Calculated properties

Task: estimate the r²SCAN+rVV10 result for CAuClSe in Cmcm, #63 (-1.5% isotropic strain within the (010) plane).
Answer: electron effective mass m* 0.83 mₑ

Task: estimate the PBEsol result for Rb2SBr4 in I4/mmm, #139 (applied [100]–[001] shear of +1.5%) (remark: doubtful).
Answer: electron effective mass m* 0.64 mₑ

Q: What does PBEsol give for Li2MgI4 in Imma, #74?
A: The electron effective mass m* is 0.43 mₑ.

Task: estimate the PBEsol result for CdZnTe2 in P-4m2 (+3% uniaxial strain along [110]).
Answer: electron effective mass m* 0.07 mₑ

As measured, BaTiO3 (P4mm) has an electron mass of 6.5 m_e (n-type).
Task: estimate the PBEsol result for tetragonal BaTiO3.
Answer: electron effective mass m* 0.59 mₑ

Task: estimate the GLLB-SC result for Zn2PN3 in Cmc21, #36 (+1.2% uniaxial deformation along [100]).
Answer: electron effective mass m* 0.33 mₑ

Q: What does PBEsol give for CaH4O2Br2 in C2/m, #12?
A: The electron effective mass m* is 0.42 mₑ.

Task: estimate the PBEsol result for PbMg2S3 in P3m1, #156.
Answer: electron effective mass m* 0.67 mₑ

Q: What does rSCAN give for K2Ag2TiSe4 in C222, #21 (remark: doubtful)?
A: The electron effective mass m* is 0.94 mₑ.

Task: estimate the LAK result for C16H10ZnN4O2 in P-1 (remark: doubtful).
Answer: electron effective mass m* 5.84 mₑ

Task: estimate the rVV10 result for C2H5N3O3 in Cc.
Answer: electron effective mass m* 2.28 mₑ

Q: What does EV93 give for Cd3STe2 in Imm2, #44?
A: The electron effective mass m* is 0.13 mₑ.

Task: estimate the LDA result for ordered K0.5Na0.5TaO3 in Amm2, #38 (remark: doubtful).
Answer: electron effective mass m* 0.39 mₑ

Task: estimate the r2SCAN result for Zn3SSe2 in P3m1.
Answer: electron effective mass m* 0.15 mₑ

Q: What does LDA give for B6As in R-3m, #166 (applied [0001]–[11-20] shear of +1.5%)?
A: The electron effective mass m* is 0.34 mₑ.

Q: What does LDA give for C8H4As2 in P21/c, #14 (remark: doubtful)?
A: The electron effective mass m* is 1.76 mₑ.

Task: estimate the PBEsol+D3(BJ) result for MgCdHgTe3 in C2221, #20.
Answer: electron effective mass m* 0.08 mₑ

Q: What does PBEsol+D3(BJ) give for CaGaAsO in P63mc, #186?
A: The electron effective mass m* is 0.13 mₑ.

Q: What does PBEsol give for ordered In0.5Al0.5P0.5As0.5 in P3m1, #156 (+3% strain along [1-100], no Poisson relaxation)?
A: The electron effective mass m* is 0.08 mₑ.

Q: What does HSE12s give for AgAlS2 in Pna21 (-1.5% uniaxial strain along [001])?
A: The electron effective mass m* is 0.24 mₑ.

Q: What does SCAN give for SiGeS4 in I-4 (-3% biaxial strain in the (100) plane, other dimensions held)?
A: The electron effective mass m* is 0.85 mₑ.

Task: estimate the rVV10 result for C16H8F6O6S2 in P-1 (remark: doubtful).
Answer: electron effective mass m* 2.81 mₑ

Task: estimate the r2SCAN result for C7H6ClNO2 in P-1, #2 (remark: doubtful).
Answer: electron effective mass m* 4.61 mₑ

Task: estimate the r2SCAN result for La2NSF in C2/m.
Answer: electron effective mass m* 1.15 mₑ

Task: estimate the LDA result for GaO in Imm2, #44.
Answer: electron effective mass m* 0.28 mₑ

Q: What does mBEEF give for C10H8ClNO2S in P-1 (remark: doubtful)?
A: The electron effective mass m* is 4.20 mₑ.

Task: estimate the r2SCAN result for ordered PbMg0.5Zn0.5Se2 in Pm, #6 (constrained to the Pb2CdZnSe4 lattice).
Answer: electron effective mass m* 0.57 mₑ

Q: What does r2SCAN give for LiCdInTe2Se in P1, #1 (56% unlike-species pairs, P1 ordering)?
A: The electron effective mass m* is 0.17 mₑ.

Task: estimate the HSE06 result for CdCr2SnO6 in R3, #146.
Answer: electron effective mass m* 0.42 mₑ

Q: What does PBEsol give for ordered In0.25Al0.75As0.25Sb0.75 in P3m1, #156 (remark: doubtful: the gap is so narrow that the bands may be inverted)?
A: The electron effective mass m* is 0.05 mₑ.

As measured, SiO2 (amorphous) has an electron mass of 0.5 m_e (film, tunnelling effective mass, thermally grown thin oxide, Fowler-Nordheim tunnelling).
Q: What does r2SCAN give for high tridymite (SiO2) (applied [1-100]–[0001] shear of +1.2%)?
A: The electron effective mass m* is 0.60 mₑ.

Q: What does GLLB-SC give for Mg2Cd5STe6 in Cm, #8?
A: The electron effective mass m* is 0.14 mₑ.